First-principles data

## LiBiHf2O6 [C2/m]
PBE results
mean electron mass: 1.57 electron masses